Calculated properties

Crystal	Symmetry	System	Functional	Result
tetragonal FeGa5	I4/mcm, #140	-	BEEF-vdW	near-Fermi-level density of states (DOS, window half-width ≈ 0.4 eV) 0.557 states/eV per atom; DOS spin polarization near E_F -36.44 %; max. atomic spin moment m_s 1.169 μB
monoclinic CaV3O8 (1 1 0)	C2/m, #12	d_slab = 4.7 Å	PBEsol	net magnetic moment μ 0.1 μB/atom
tetragonal Ba2Ca2SbBiS	I4mm, #107	-	HSE06	calculated minimum direct band gap 1.063 eV
rhombohedral YRhH6	R-3m, #166	-	HSE06	calculated largest energy gap near the Fermi level 1.912 eV; calculated energy gap between occupied and unoccupied states 1.912 eV
monoclinic ZrS2Br2	C2/m, #12	-	SevenNet-0+D3(BJ) (machine-learned potential)	ΔH_f -1.4 eV atom⁻¹
monoclinic ordered Sc0.2In0.8N	Cm, #8	-	r2SCAN	lattice parameter a 11.66 Å; length of lattice vector b 3.523 Å; cell parameter along the c axis 8.604 Å
InGa4Sb5	Imm2	(100) surface, 8.8 Å film	PBEsol	E_surf 0.5 J m-2
orthorhombic CrIr2	Cmcm, #63	-	HSE06	calculated energy band gap 0.0 eV